Computed values

1. PF2⁻ formation by electron attachment to gas-phase POF2 with loss of a neutral oxygen atom: B2GP-PLYP-D3(BJ)//ωB97X-D3(BJ) (remark: not checked against measurements) thermochemical onset at 0 K 4.41 eV
2. alpha-aluminum oxide, Ru-for-Al substitution, M_tot = 2 μ_B at q = -3, M_tot = 1 μ_B at q = -4, metastable state at q = -3: HISS (remark: one charge is never the lowest (negative U); a lower electronic state was found; an unsure charge correction; such values missed their lab check) energy released on relaxing charge state -3 from the equilibrium geometry of charge state -4 to its own 3.25 eV, energy released on relaxing charge state -4 from the equilibrium geometry of charge state -3 to its own 2.38 eV
3. unsupported 2-cation-layer Hf0.5Zr0.5O2 (101) slab cleaved from the tetragonal P42/nmc phase, orientation given in the axes of a 3.6 × 3.6 × 5.2 Å cell, Hf planes alternating with Zr planes, 4 H2O per surface, in-plane cell area 45 Å²: HSE06 on r²SCAN+rVV10 geometries (remark: not checked against measurements; sensitive to the arrangement of H; the k-mesh can miss a band edge) ionization energy averaged over both surfaces 6.72 eV, electron affinity averaged over both surfaces 1.02 eV, computed band gap (counting any surface states) 5.70 eV
4. uncovered Ru(0001) vs. NH2/NH-terminated amorphous Si3N4 (4.3 and 4.3 per nm² respectively), initial uptake of tricarbonyl(2,3-dimethylbutadiene)ruthenium after the inhibitor 3-hexyne (100 Pa; a layer with a one-molecule gap in each cell wherever it stays), gas-phase precursor at a pressure of 10 Pa: transition-state theory on rev-vdW-DF2//r²SCAN+rVV10 (no better than guessing on published processes) (remark: this method missed its lab check on sticking probabilities; first steps on ideal surfaces, not a film's selectivity; one patch of a glass that a learned potential made; the slab has a lower form; this approach missed its lab check on selectivity; uptake on Ru(0001) is rough) log10 of the uptake selectivity for Ru(0001) over Si3N4 (ratio of rates) at 150 °C -1.4, log10 of the uptake selectivity for Ru(0001) over Si3N4 (ratio of rates) at 250 °C -1.6, log10 of the uptake selectivity for Ru(0001) over Si3N4 (ratio of rates) at 350 °C -1.7
5. Zn(C2H5)2F(ads) → Zn(C2H5)2(ads) + F(ads) on the Mo(110) surface: harmonic transition-state theory on r²SCAN+rVV10//rev-vdW-DF2 (remark: the same calculation in rev-vdW-DF2 missed its lab check on barriers; a bond is so stretched that an adsorbate may be little more than its pieces; the path may not begin at the reactant's pose; no saddle was found on the path) log10 k_f(200 °C) in s⁻¹ 12.9, log10 k_f(300 °C) in s⁻¹ 13.0, log10 k_f(400 °C) in s⁻¹ 13.1
6. hafnia in Pca2_1, #29, pair made of a C-for-O substitution and interstitial H, ground-state configuration in each charge state: HSE06 (remark: not checked against measurements) lowest principal value of the elastic dipole tensor for q = +1, E_F = E_VBM (positive = expansive) 3.4 eV, elastic dipole P_mid (intermediate eigenvalue, positive for outward expansion of the crystal), charge +1, E_F = VBM 8.3 eV, largest principal elastic dipole component, q = +1, Fermi level referenced to and set at the VBM (positive sign for lattice dilation) 15.5 eV
7. gas-phase dissociative electron attachment e⁻ + Y(vinyl)Cl2 → YCl2 + C2H3⁻: B2GP-PLYP-D3(BJ)//ωB97X-D3(BJ) (remark: not checked against measurements) thermochemical onset at 0 K 2.86 eV
8. the aqueous equilibrium [Ti(OH)4(H2O)2] + C2H4O2 ⇌ [Ti(C2H3O2)(OH)3(H2O)] + 2 H2O, ligand, in any protonation state: acetate: PBE0-D3(BJ)/SMD//B3LYP-D4 with 12 explicit outer waters (remark: not checked against measurements, and ωB97M-V/SMD's mean absolute error on binding constants is 1.8 log units) base-10 logarithm of the equilibrium constant at 25 °C 6.3
9. single Ir atom on freestanding monolayer 1H-WSe2 with one W and its six coordinating Se atoms removed: RPBE on r²SCAN+rVV10 geometries (remark: the same calculation in r2SCAN+rVV10 missed its lab check; the empty opening is metastable) E_ads at the most favorable site, referenced to the isolated atom, positive for binding 7.34 eV, ΔE at the most stable site, relative to an adatom on the defect-free sheet -5.49 eV
10. H2S on the bare ruthenium (10-10) surface, intact molecule, surface coverage 1.09 nm^-2: r²SCAN+rVV10 (remark: at best metastable, as a reacted form is lower in r2SCAN+rVV10) net atoms-in-molecules (Bader) charge on the adsorbate -0.02 e, ΔΦ -0.75 eV
11. zinc-blende ZnSe in F-43m, Co on Zn's site: r²SCAN with HSE06 band edges (remark: a further charge may be stable; this method missed its lab check) upper limit of the stable charge-state range 0.00 e, lowest thermodynamically stable charge state -1 e
12. cubic indium(III) oxide, Ni-for-In substitution, charge 0, spin 1/2, on the In site with 6 O at a mean 2.18 Å, about Ci symmetry, nucleus: Ni with 6 O at 1.96 to 2.18 Å, part of the defect and with the most spin: r²SCAN on HSE06 geometries spin density integrated over the atom's Voronoi cell 0.947 electrons
13. the reaction Ti(NH3)I3* → Ti(NH3)I2* + I* on N/Ti-terminated TiN(100): r²SCAN+rVV10//rev-vdW-DF2 (remark: this method puts whole depositions too far uphill) ΔE_r (each adsorbed species calculated separately) 0.63 eV
14. O-O dimer formed by self-trapped holes (peroxide, defect charge +2) in an amorphous oxide with cation ratio In:Ga:Zn = 3:1:1, on atoms within a few Å of an O site at the top of the valence band, originally bonded to Zn at 1.98 Å, Ga at 2.01 Å, In at 2.14 Å, In at 2.27 Å: HSE06 (remark: a learned potential made the glass; not checked against measurements, and a related check on crystals missed; one site in one model) E_CBM - E(2+/0) 1.27 eV, E(2+/0) - E_VBM 0.85 eV
15. aqueous [Sn(C6H4O2)(OH)2]²⁻, distorted seesaw, singlet, ligand bound by 2 phenolic O; ligand, in any protonation state: catecholate: B3LYP-D4/C-PCM with no outer waters d(O–H) of the most positively charged hydrogen 0.970 Å, zero point energy E_ZP 286.4 kJ/mol, coordination number of tin 4
16. gaseous ZrClBr, name: bromochlorozirconium: B2GP-PLYP-D3(BJ)//ωB97X-D3(BJ) (remark: not a one-electron transition, so may not be a spectrum's first strong band) vertical ionisation energy (VIE) 7.47 eV